Calculations on the acid dissociation [TaF₂(OH)₃(H₂O)] ⇌ [TaOF₂(OH)₂(H₂O)]⁻ + H⁺ in water with r2SCAN-D4/SMD//B3LYP-D4 with 12 explicit outer waters (remark: the same calculation in ωB97M-V/SMD missed its lab check; the method's mean absolute error on like measurements is 2.6 log units) yield an acid ionization constant (pK_a) at 25 °C of 2.1.

Calculations on a Zn atom (bonded to 5 O; 3.41 Å from the defect) at an O vacancy (charge +2; the missing O was bonded to 1 In, 1 Ga and 2 Zn; nearest metals Zn at 2.1 Å, Zn at 2.3 Å, In at 2.4 Å, Ga at 2.4 Å and Zn at 3.3 Å) in amorphous In-Ga-Zn oxide (In:Ga:Zn = 2:1:3) with DFT (r2SCAN) (remark: such values missed their lab check; a learned potential made the glass) yield a QCC C_Q for Zn-67 of 25.7 MHz and an electric-field-gradient (EFG) asymmetry η of 0.42.

With DFT-PBEsol, we obtain for the band of the rock of CH2 bonded to C and N (mixed with the torsion of OH bonded to Si; C-C stretch of CH2 bonded to two C; the 2nd highest in wavenumber of 4 such; one mode per cell) at the reacting site after the step O-H* + SiMe3(NC4H8) → O-SiMe2(NC4H8)* + CH4 on α-cristobalite SiO₂(101) surface with 4.9 single silanol groups per nm² (cell area 1.6 nm²) (remark: not checked against measurements; the product may have lower forms) an out-of-plane IR intensity per cell of 2.2 km/mol.

Calculations on antipolar orthorhombic (Pbca) ZrO2 with Ga on 12.5% of the cation sites and compensating vacancies on 3.12% of the O sites (clamped to the polar phase's (001) plane at -2% biaxial strain, in its own lowest orientation, one quasi-random Zr28Ga4O62 cell) with r2SCAN+rVV10 yield an effective coordination number around Ga of 5.4, an average bond length l_av of Ga of 2.002 Å, an effective coordination number around Zr of 6.6, an average bond length l_av of Zr of 2.139 Å, an effective coordination number around O of 3.3 and an average bond length l_av of O of 2.119 Å.

Calculations on F on O's site next to In on Hf's site in monoclinic HfO2 in P21/c (on the O site with 3 Hf neighbours at a mean 2.08 Å, net spin 1 μB at charge +1 and 0 μB at charge 0) with DD-r2SCAN yield a generalized coordinate change ΔQ, charge states +1/0 of 3.29 amu^½ Å and a maximum ionic displacement between the +1 and 0 charge states of 0.17 Å.

With HISS, we obtain for In on Si's site near the interface of SiO2 on Si(001) (model 3) (3.4 Å deep in Si, measured from interface 1) (remark: one site in one model; shallow levels aren't counted) a q(E_F = E_VBM), Si of 0.00 e and an equilibrium charge state at E_F = E_C in Si of -1 e.

Calculations on Zn-doped wurtzite BeO with Zn on 25% of cation sites (σ = 0, Be₃₆Zn₁₂O₄₈ SQS (one configuration), lowest path found for P reversal of 48 f.u., no constraint on the path) with HSE06 on r2SCAN+rVV10 geometries (remark: not checked against measurements) yield an activation barrier for ferroelectric switching of 46.8 meV per formula unit.

With HSE06+D3(BJ)//r2SCAN+rVV10, we obtain for an isolated Zn atom adsorbed on the clean α-Al₂O₃(0001) surface (remark: the same calculation in r2SCAN+rVV10 missed its lab check on metal adatoms) an atomic adsorption energy with respect to the isolated atom (negative means binding) of -0.356 eV.

Calculations on aluminum (100) surface, bare before adsorption, with 3.1 × 10¹⁴ N atoms/cm² adsorbed (1.27 nm² surface cell) with r2SCAN+rVV10 (remark: a rebuilt layer, which a real surface needn't reach) yield a total number of ruptured back bonds in the cell of 10.

With r2SCAN+rVV10, we obtain for the etch step (*O)Si(OH)3 + H2O(g) + H2O(g) → *OH + H2O(g) + Si(OH)4(g) (H2O breaking the last Si-O back bond, with a second H2O as the proton's relay; once the site has reacted with 2 H2O) on amorphous Si₂N₂O with 1.7 × 10¹⁴ NH₂/cm², 3.4 × 10¹⁴ OH/cm² and 3.4 × 10¹⁴ NH/cm² (reaction site: Si, initial bonds to O: 1.62, 1.63, 1.63 and 1.68 Å, bond broken: 1.68 Å, cell area: 1.18 nm²) (remark: one patch of a glass that a learned potential made; one site of one small amorphous model; the surface is metastable, as it has a lower form) a vibrational zero-point term in the energy of co-adsorption of both unreacted molecules of 0.20 eV.

With hybrid DFT (HSE06), we obtain for N on P's site next to interstitial H in zinc-blende InP in F-43m (charge 0, spin 1/2, about C3v symmetry, nucleus: P with 4 In at 2.56 to 2.59 Å, 4.92 Å from the atom with the most spin, mean of 6 alike) (remark: the isotropic part lacks core polarization) a ³¹P principal hyperfine coupling constant (smallest in magnitude) of 4.52 MHz, a ³¹P hyperfine parameter A_yy (principal value of intermediate magnitude) of 4.56 MHz and a largest-magnitude principal value of the ³¹P hyperfine tensor of 9.75 MHz.

With RPBE on rescaled r2SCAN geometries, we obtain for a free-standing 1.28 nm thick (100) film of NiSi in Pnma (20 atomic layers, both faces Si-terminated and cut 0.87 Å above the next Ni layer, with 5.4 Cl atoms/nm² adsorbed in an ordered layer on the top face, 300 K, current along [010]) (remark: not checked against measurements) a ballistic conductance per width G/W at -0.2 eV relative to the Fermi level of 8.82 G₀/nm, a ballistic conductance per width G/W at -0.1 eV relative to the Fermi level of 8.57 G₀/nm, a ballistic conductance per width G/W at +0.1 eV relative to the Fermi level of 8.34 G₀/nm and a ballistic conductance per width G/W at +0.2 eV relative to the Fermi level of 7.90 G₀/nm.

Calculations on a lanthanum atom occupying a zirconium lattice site in baddeleyite (O₂Zr) (charge +2, spin 3/2, about C1 symmetry, nucleus: Zr with 7 O at 2.01 to 2.35 Å, 7.51 Å from the atom with the most spin) with hybrid DFT (HSE06) (remark: a lower, rearranged state exists; the isotropic part lacks core polarization) yield a ⁹¹Zr dipolar hyperfine term T (A∥ = a_iso + 2T) of -0.44 MHz.

Calculations on the splitting of surface-bound Mo(N(CH₃)₂)4 into the adsorbates Mo(CH₃NCH₂)(N(CH₃)₂)3 and H on the (321) face of molybdenum carrying 5.4 preadsorbed aluminum atoms per nm² (surface cell area 1.67 nm²) with r2SCAN+rVV10//rev-vdW-DF2 (remark: the same calculation in rev-vdW-DF2 missed its lab check on clean surfaces' barriers) yield a barrier height from the adsorbed reactant to the transition state of 0.22 eV and a transition-state level on the energy profile, with the gas-phase reactant as zero of -2.81 eV.

With PBEsol ΔSCF on r2SCAN+rVV10 geometries, we obtain for a C atom (bonded to 2 H, N and C; one of 4 alike) of intact adsorbed Hf(NEtMe)4 on distorted, bare (100) slab of cubic TaN (coverage 0.65 × 10¹⁴ cm⁻²) (remark: its lab check passed, but had no case like this; the thin slab distorts; the surface is metastable, as it has a lower form; the slab is probably too thin, so it may be 0.4 eV off; the hole is probably overscreened in this small cell) a C 1s binding energy (referenced to the Fermi level, calibrated to one measured line) of 286.43 eV.

Calculations on the reaction Ru(hfac)2(CO)2(g) + 11 HCHO(g) → Ru(s) + 3 C2H4(g) + 17 CO(g) + 12 HF(g) (hfac: hexafluoroacetylacetonate) with ωB97M(2) with measured sublimation enthalpies (remark: the same calculation in ωB97M-V missed its lab check) yield a change in enthalpy on reaction, ΔH, at 298 K of -1.84 eV.

With DD-PBE0 on HSE06 geometries, we obtain for a technetium atom occupying a titanium lattice site in rutile (O₂Ti) (charge 0, spin 3/2, about D2h symmetry, nucleus: Ti with 6 O at 1.93 to 2.00 Å, 2.98 Å from the atom with the most spin, mean of 2 alike) (remark: hardly checked against measurements for such a metal) a ⁴⁷Ti isotropic hyperfine coupling constant of -2.57 MHz and a dipolar hyperfine constant T for ⁴⁷Ti (A∥ = a_iso + 2T) of -0.17 MHz.

With rev-vdW-DF2, we obtain for a bilayer of GaSe-type GaInS2 (S-Ga-In-S from the bottom) on ZrS2 in AbC BccB stacking (stacking notation starts at the bottom, capitals mark anions, common in-plane lattice imposed on the layers) (remark: not checked against measurements) an energy relative to AbC AbbA stacking of 18.04 meV per unit cell, an interlayer spacing d (between the facing atomic planes) of 3.085 Å, an out-of-plane potential difference (top minus bottom, in vacuum) of -348.7 mV, an in-plane rigid-layer mode frequency of 13.7 1/cm and a rigid-layer breathing mode frequency of 33.6 1/cm.

Calculations on the band of the antisymmetric N-H stretch of weakly hydrogen-bonded NH2 bonded to Hf (one mode per cell) at the reacting site before the step N-H* + N-Hf(NH2)3* → (N)2Hf(NH2)2* + NH3 (earlier: HfCl4 binds at N-H and loses Cl as HCl, then NH3 replaces the grafted group's Cl with NH2, releasing HCl (three times)) on NH₂/H-terminated AlN(10-10) (one NH₂ on each surface Al, one H on each surface N) (cell area 0.9 nm²) with r2SCAN+rVV10 (remark: not checked against measurements) yield an out-of-plane IR intensity per cell of 3.6 km/mol.

With ωB97M-V/C-PCM//B3LYP-D4, we obtain for the aqueous cleavage of the Si-Ge bond of SiH2F-GeH3 (a cluster model of SiGe) by F⁻ (3 further explicit waters, etchant at 1 mol/L, associative path) (remark: this method missed its lab check; the change with temperature is unreliable; ωB97M-V's barriers for Ge and SiGe are far above those from measured etch rates) a log10 of the per-bond transition state theory rate in s⁻¹ at 80 °C in 1 M etchant of 6.0.

Calculations on a shorted metal-ferroelectric-metal structure of Pca2_1 HfO₂(001) with W(110) as top and bottom electrodes (8 cation planes thick, bcc W strained to fit the film, abrupt single-domain model, polarization counted from cubic fluorite, with 1 O removed for each outermost cation at its top interface, at the bottom electrode) with PBEsol on r2SCAN+rVV10 geometries (remark: the same calculation in r2SCAN+rVV10 missed its lab check; includes any change in the interface's bonding) yield an electron barrier change ΔΦ_n upon polarization switching (away from the electrode minus toward it) of -0.68 eV.

Calculations on Na on free-standing pristine graphene under +4% biaxial strain (tensile) (adsorption configuration, supercell of 72 atoms excluding the adatom) with r2SCAN+rVV10 yield a work function on the adatom side of the sheet of 2.97 eV.

Calculations on a bilayer of GaSe-type Ga2SSe (S-Ga-Ga-Se from the bottom) on HfS2 in AbC AccA stacking (stacking notation starts at the bottom, capitals mark anions, common in-plane lattice imposed on the layers) with HSE06 on r2SCAN+rVV10 geometries (remark: not checked against measurements) yield a VB maximum position w.r.t. the vacuum above the slab (at 0.17 of the Γ→K segment) of -6.379 eV, a layer 1 contribution to the VBM (layers counted from the bottom) of 11 %, a layer 2 contribution to the VBM (layers counted from the bottom) of 89 %, a CBM energy at the M point referenced to the top-surface vacuum level of -4.716 eV, a layer 1 contribution to the CBM (layers counted from the bottom) of 100 % and a layer 2 contribution to the CBM (layers counted from the bottom) of 0.00 %.

Calculations on an O atom (bonded to 3 In; 2.91 Å from the defect) at an O vacancy with one H 2.2 Å away (charge -1; as H on metal; the missing O was bonded to 3 In and 1 Ga; the metals nearest to the vacant site are Ga at 1.6 Å, In at 2.2 Å, In at 2.5 Å, In at 2.5 Å and Ga at 3.4 Å) in amorphous 2:1:2 indium-gallium-zinc oxide with LAK on r2SCAN geometries (remark: such values missed their lab check; a learned potential made the glass; it may ionize in a larger cell; metals trap two of the electrons, and in HSE06 such forms are almost never as stable as charge +1) yield a ¹⁷O quadrupolar coupling constant C_Q of 5.54 MHz.

With rev-vdW-DF2, we obtain for a 5-layer stack of InSe in AbbA BccB AbbA BccB CaaC stacking (bottom-up stacking notation, uppercase anions) (remark: not checked against measurements) a valence band maximum with respect to the top-surface vacuum level of -5.592 eV and a conduction band edge with respect to the vacuum level above the slab of -5.072 eV.

With hybrid DFT (HSE06), we obtain for a barium atom occupying a titanium lattice site in cubic O₃SrTi in Pm-3m, no. 221 (Δμ_i = 0 for all elements, relative to the elemental phases) (remark: a hybrid suits this metal reservoir poorly; not checked against measurements) a defect formation energy at mid-gap of 9.07 eV, a thermodynamically stable charge state at E_F = E_VBM + E_g/2 of -2 e, a ΔE_f(q = 0) with the Fermi energy at the VBM of 9.42 eV and a ΔE_f(q = -2) with the Fermi energy at the VBM of 12.40 eV.

With rev-vdW-DF2, we obtain for CCHCHCHC adsorbed on the ZrAl₃(110) surface, D0₂₃ structure, Al-terminated a nearest surface Al distance from adsorbate C of 1.93 Å, a nearest surface Zr distance from adsorbate C of 2.33 Å, a r_max(C–C), adsorbate-internal bonds of 1.44 Å and a longest carbon-hydrogen bond length in the adsorbate of 1.10 Å.

With HSE06-D3(BJ) on r2SCAN+rVV10 geometries, we obtain for a bilayer of GaSe-type Ga2SeTe (Te-Ga-Ga-Se from the bottom) on ZrSe2 in AbC BaaB stacking (stacking notation starts at the bottom, capitals mark anions, common in-plane lattice imposed on the layers) (remark: not checked against measurements; sensitive to the layer spacing, which this method didn't relax) an energy relative to AbC AccA stacking of 32.81 meV per unit cell.

With binary-encounter-Bethe (BEB) theory on G0W0 levels//ωB97X-D3(BJ), we obtain for gaseous GaMe(hfac) (name: (hexafluoroacetylacetonato)(methyl)gallium) (remark: not checked against measurements) a position of the maximum in the electron ionisation cross-section of 100 eV.

With r2SCAN on HSE06 geometries, we obtain for Sc on Si's site in 3C-SiC in F-43m (3C polytype, charge 0, spin 1/2, about C3v symmetry, nucleus: C with 3 Si at 1.87 Å and 1 Sc at 2.17 Å, with the most spin) a Voronoi atomic spin population ρ of 0.533 electrons.

Calculations on N₂H₄ on hydroxylated β-Ga₂O₃(010) with 5.8 μ1-OH and 5.8 bridging OH per nm² (not dissociated, surface concentration 0.73E14 cm-2) with r2SCAN+rVV10 yield a minimum N-Ga distance between adsorbate N and surface Ga of 2.11 Å, a shortest H···O hydrogen-bond distance (adsorbate N-H donor) of 2.19 Å, a largest change in N-H bond length on adsorption of 0.010 Å and a maximum change in N–N bond length upon adsorption of 0.009 Å.

Calculations on the polar Pca2₁ phase of ZrO₂ with 12.5 cat.% Sc and compensating vacancies on 3.12% of O sites ((001) film, -2% biaxial strain, Zr₂₈Sc₄O₆₂ SQS cell, single domain, axis 1 = long axis, axis 3 ∥ P (fluorite reference)) with r2SCAN+rVV10 (remark: not checked against measurements; the polar phase is strongly distorted) yield an effective thin-film piezoelectric coefficient d33,f (substrate-clamped, along the surface normal) of 6.01 pm/V.